DFT results

[PBEsol] NiCd2H4 (space group Cmmm): formation energy = 0.1 eV per atom
[LDA+U] TaYLi (space group P6_3/mmc), same cell size and shape as LiScTa: density of states within about 0.2 eV of the Fermi level = 1.160 states/eV per atom
[MACE-MPA-0 (machine-learned potential)] NiFeO2 (space group C2/m) (remark: doubtful): volume = 10 Å³ per atom
[PET-OMAD-S (machine-learned potential)] Ag2CoAl (space group P4/mmm), at 4 GPa (remark: without LO-TO splitting): highest zone-center phonon frequency = 295 cm⁻¹
[PET-OMAD-S (machine-learned potential)] ilmenite-type potassium metaantimonate: shear modulus (Hill average) = 32.22 GPa, Young's modulus (Hill average) = 83.45 GPa, elastic constant C11 = 162.1 GPa, elastic constant C12 = 76.00 GPa, elastic constant C13 = 26.16 GPa, elastic constant C33 = 83.95 GPa
[r2SCAN] Mo3Se2S4, 2D sheet: electron affinity = 4.2 eV
[PBEsol] WHfSiGe (space group Pmmm): density of states within about 0.2 eV of the Fermi level = 0.554 states/eV per atom, mean Fermi velocity = 5.410 10⁵ m/s
[PBE] HfN (space group P63/mmc), +1.6% uniaxial strain along [0001], other dimensions held (remark: without LO-TO splitting): highest zone-center phonon frequency = 609 cm⁻¹